Calculated properties

cubic Yb(111) deposited on ε-GaSe(0001) by r2SCAN+rVV10 with HSE06 band edges (remark: this method failed a lab check: a barrier's change between two metals on one substrate) -> φBn 0.503 eV, φBp 1.28 eV
I4/mmm In(001) on P-4m2 HgCdTe2(001) [zincblende (100)] by r2SCAN+rVV10 with HSE06 band edges (remark: this method failed a lab check: a barrier's change between two metals on one substrate) -> φBn -0.0820 eV, φBp 0.514 eV
cubic V3Sn(110) deposited on cubic BaZrO3(110) by r2SCAN+rVV10 with HSE06 band edges (remark: this method failed a lab check: a barrier's change between two metals on one substrate) -> φBn 0.428 eV, φBp 4.25 eV
hexagonal NbN(10-10) deposited on cubic SrTe(100) by r2SCAN+rVV10 with HSE06 band edges (remark: this method failed a lab check: a barrier's change between two metals on one substrate) -> φBn 1.91 eV, φBp 0.284 eV
Pm-3n V3Sn(110) on F-43m BN(110) by r2SCAN+rVV10 with HSE06 band edges (remark: this method failed a lab check: a barrier's change between two metals on one substrate) -> φBn 3.08 eV, φBp 2.71 eV
rhombohedral PdCoO2(01-12) deposited on hexagonal InN(11-20) by r2SCAN+rVV10 with HSE06 band edges (remark: this method failed a lab check: a barrier's change between two metals on one substrate) -> φBn -0.654 eV, φBp 1.34 eV
monolayer WS2 on a ZrSiTe electrode by r2SCAN+rVV10 with HSE06 band edges (remark: this method failed a lab check: a barrier's change between two contacts, against spectra) -> φBn 1.11 eV, φBp 0.958 eV
P-3m1 Ta2C(10-10) on F-43m BAs(110) by r2SCAN+rVV10 with HSE06 band edges (remark: this method failed a lab check: a barrier's change between two metals on one substrate) -> φBn 1.13 eV, φBp 0.629 eV
monolayer MoSe2 on a TiS2 electrode by r2SCAN+rVV10 with HSE06 band edges (remark: this method failed a lab check: a barrier's change between two contacts, against spectra) -> φBn 1.72 eV, φBp 0.0847 eV
cubic TaN(100) deposited on orthorhombic AlO2H(100) by r2SCAN+rVV10 with HSE06 band edges (remark: this method failed a lab check: a barrier's change between two metals on one substrate) -> φBn 2.53 eV, φBp 5.32 eV
hexagonal Tm(0001) deposited on cubic SrS(100) by r2SCAN+rVV10 with HSE06 band edges (remark: this method failed a lab check: a barrier's change between two metals on one substrate; 4f levels left out) -> φBn 0.356 eV, φBp 3.06 eV
orthorhombic Mo2C(101) deposited on cubic BAs(111)A, lattice match 3 by r2SCAN+rVV10 with HSE06 band edges (remark: this method failed a lab check: a barrier's change between two metals on one substrate) -> φBn 1.26 eV, φBp 0.494 eV